Q: What does PBE0-D3(BJ)//ωB97X-D3(BJ) give for the gas-phase ion-pair formation e⁻ + WCl5(NHMe2) → WCl4(NHMe2)⁺ + Cl⁻ + e⁻ (remark: not checked against measurements)?
A: The thermodynamic energy threshold E_thr at 0 K is 6.60 eV.

Task: estimate the scalar-relativistic r2SCAN result for an isolated pair of neutral He and Y atoms (lowest electronic state found).
Answer: energy of the next electron configuration found above the lowest at 0.07 Å separation 0.64 eV, energy of the next electron configuration found above the lowest at 0.1 Å separation 0.62 eV, energy of the next electron configuration found above the lowest at 0.125 Å separation 0.06 eV, energy of the next electron configuration found above the lowest at 0.15 Å separation 0.11 eV, energy of the next electron configuration found above the lowest at 0.2 Å separation 0.10 eV and energy of the next electron configuration found above the lowest at 0.25 Å separation 0.25 eV

Q: What does BEEF-vdW on rev-vdW-DF2 geometries give for an ordered monolayer of the alcohol C4H10O (R-OH → RO* + H*, R = butyl, H* on a surface anion) on pristine (111) face of Cu₂O (remark: not checked against measurements; a non-stoichiometric surface may be more stable; a small difference, which magnifies errors; at one density or more, not every molecule is bonded to the surface; at one density or more, protons moved, so the layer isn't quite the equation's product; at one density or more, includes a rearrangement of the surface)?
A: The incremental reaction energy per added molecule (3.23 → 4.84 nm⁻², negative if exothermic) is -0.6 eV.

Q: What does PBEsol ΔSCF on r2SCAN+rVV10 geometries give for a Si atom (in SiH2; bonded to 2 H, and to 2 Si of the surface) of reacted SiH2 (inserted into a surface Si-Si bond) on H-covered Si(100)-p(2×1) with all dimers doubly occupied (one H per dimer Si) (surface coverage 0.85 nm⁻²) (remark: its lab check passed, but had no case like this; other products may be lower)?
A: The Si 2p3/2 binding energy (referenced to the vacuum level of the adsorbate-free surface, calibrated to one measured line) is 104.49 eV and the XPS chemical shift of Si 2p3/2 from the substrate component is 0.50 eV.

Q: What does ωB97M-V//ωB97X-D3(BJ) give for F loss from RuF(CO)₃⁺ to give Ru(CO)₃⁺ in the gas phase (remark: not checked against measurements)?
A: The dissociation energy at 0 K is 3.46 eV.

Task: estimate the harmonic transition-state theory on RPBE//rev-vdW-DF2 result for the bond-breaking step that turns adsorbed Al(CH₂CHCH₂)I₂ into adsorbed Al(CH₂CHCH₂)I plus iodine adatom on Al/Rh-terminated RhAl(110).
Answer: log10 k_fwd (s⁻¹) at 200 °C 12.5, log10 k_fwd (s⁻¹) at 300 °C 12.5, log10 k_fwd (s⁻¹) at 400 °C 12.5, log10 of the reverse rate coefficient in s⁻¹ per surface site at 300 °C, for unit coverages of the reacting species 12.6 and log10 of the probability of reaction per surface impingement from the gas at 300 °C 0.0

Task: estimate the HSE06 hybrid DFT result for hexagonal LaNiZn (space group #189) (cell and coordinates from the r²SCAN meta-GGA).
Answer: product of bulk resistivity and electron mean free path for current along a, with constant mean free path 20.9 ×10⁻¹⁶ Ω m², resistivity–mean free path product for transport along c, constant-λ approximation 10.5 ×10⁻¹⁶ Ω m² and constant-mean-free-path ρλ (harmonic mean over the three principal axes) 15.7 ×10⁻¹⁶ Ω m²

Task: estimate the r2SCAN+rVV10 result for an unsupported 6-cation-layer Hf₀.₅Zr₀.₅O₂ (010) slab cleaved from the monoclinic P21/c phase (clean slab, biaxial strain ε = +3%, Hf planes alternating with Zr planes) (remark: not checked against measurements; the k-mesh can miss a band edge).
Answer: EA (bulk band edge, higher-vacuum-level surface) 3.86 eV and χ (bulk CBM, lower-E_vac side) 3.78 eV

Task: estimate the r2SCAN-D4/SMD//B3LYP-D4 result for Si–Cl bond cleavage in SiCl₂(OH)-Cl via acid hydrolysis with H₃O⁺ in water (associative pathway, 3 additional explicit waters, etchant concentration 1 mol/L) (remark: this method missed its lab check; probably too high, as the hydronium must stay beside the bond).
Answer: Gibbs free energy of the reactant complex relative to the separated reactants at 25 °C 26.7 kJ/mol, first transition-state free energy referenced to the reactants at infinite separation (silicon–oxygen bond formation, 25 °C) 70.4 kJ/mol, Gibbs energy change from the separated reactants to the first intermediate (adduct) at 25 °C 66.8 kJ/mol, Gibbs free energy change from the separated reactants to the second intermediate, an adduct, at 25 °C 57.6 kJ/mol, TS3 free energy vs. free reactants (Si-Cl bond rupture, 25 °C) 63.5 kJ/mol and G_rel of the product complex (25 °C, reference: infinitely separated reactants) 18.2 kJ/mol

Task: estimate the r2SCAN+rVV10 result for indium-doped wurtzite Ga₀.₇₅Sc₀.₂₅N (4.17% of cation sites) (fully relaxed, one Ga₃₄Sc₁₂In₂N₄₈ SQS, uniform switching through the layered hexagonal (P6_3/mmc) structure) (remark: not checked against measurements).
Answer: ferroelectric switching barrier 266.2 meV per formula unit, ΔE(reversed − initial), same dopant site occupancy 3.9 meV per formula unit and ½ΔP on switching, c-axis component 120.5 μC/cm²

Q: What does r2SCAN+rVV10 give for pseudomorphic molybdenum on niobium (100)?
A: The in-plane biaxial strain relative to the film's own bulk bcc (100) (positive = tensile) is 4.8 %.

Q: What does RPBE//rev-vdW-DF2 give for adsorbed SiHF₃ on Si-terminated tetragonal WSi₂(112) (remark: the same calculation in rev-vdW-DF2 missed its lab check)?
A: The adsorbate binding energy (negative = attractive) is 0.09 eV and the E_f [HF(g)/SiH₄(g)/H₂(g) reference] is -3.43 eV.

Task: estimate the HSE06 hybrid DFT result for Cr on Zr's site in free-standing monolayer 1T-ZrS2 (remark: such sites, shapes and spins missed their lab check).
Answer: N_↑ − N_↓ (q = -1) 3 μB, nearest-neighbor distance of the Cr atom (to S) in the -1 charge state 2.47 Å and net atomic charge of Cr from Bader analysis, charge state -1 1.44 e

Task: estimate the HSE06 on r2SCAN geometries result for an O atom (bonded to 2 In and 1 Ga; 2.96 Å from the defect) at interstitial H (charge +1; as a hydroxyl; nearest metals Zn at 2.2 Å, In at 2.5 Å, In at 2.6 Å, In at 2.7 Å and In at 2.9 Å) in amorphous InGaZnO_x (In/Ga/Zn molar ratio 10/1/1) (remark: such values missed their lab check; a learned potential made the glass).
Answer: ¹⁷O C_Q 4.02 MHz

Q: What does r2SCAN+rVV10 give for the 180° domain wall on (10-10) in wurtzite AlP (the zigzag inversion boundary IDB*, at +3% biaxial strain across the polar axis)?
A: The mean bond length d_av of Al away from the domain wall is 2.406 Å, the mean bond length of Al at the wall is 2.402 Å and the average bond distance around Al in the transition state of domain-wall migration is 2.388 Å.

Q: What does r2SCAN-D4//PBE0-D3(BJ) give for the gas-phase reaction Ag(nacnac) → Ag + nacnac (nacnac: N,N'-dimethyl-2,4-pentanediiminato) (remark: not checked against measurements)?
A: The bond dissociation enthalpy at 298 K is 205.5 kJ/mol.